Simulation summary

amorphous gallium-zinc oxide (1:5 Ga:Zn), O atom (bonded to 4 Zn; 3.15 Å from the defect) at an O vacancy (charge 0; the missing O was bonded to 1 Ga and 2 Zn; nearest metals Ga at 1.5 Å, Zn at 1.5 Å, Zn at 2.2 Å, Zn at 3.2 Å and Zn at 3.6 Å)
functional: r2SCAN
remark: such values missed their lab check; a learned potential made the glass
¹⁷O quadrupolar coupling constant C_Q: 2.70 MHz
asymmetry parameter η of the electric field gradient tensor: 0.26

hydroxylated monoclinic HfO2(-111), with 2.3 terminal OH and 2.3 bridging OH per nm², band of the bend of OH bonded to two Hf (the highest in wavenumber of 5 such; one mode per cell) at the reacting site after the step O-H* + TiCl4 → O-TiCl3* + HCl, 1.3 nm² cell
functional: PBEsol
remark: not checked against measurements; the product may have lower forms
infrared intensity per cell for polarization perpendicular to the surface: 0.5 km/mol